Task: estimate the PBE result for WMoSi4 (space group Cmmm) (remark: without LO-TO splitting).
Answer: top zone-centre optical mode 427 cm^-1

Task: estimate the SevenNet-0 (machine-learned potential) result for LiSbTe2 (space group P-42_1m) (remark: doubtful: it relaxed to a cell whose proportions differ from the given one's by over 8%; without LO-TO splitting).
Answer: top zone-centre optical mode 278 cm^-1

Task: estimate the PET-OMAD-S (machine-learned potential) result for In2PSb (space group P3m1) (remark: without LO-TO splitting).
Answer: top zone-centre optical mode 287 cm^-1

Task: estimate the SevenNet-l3i5 (machine-learned potential) result for AlGaInP3 (space group Imm2) (remark: without LO-TO splitting).
Answer: top zone-centre optical mode 392 cm^-1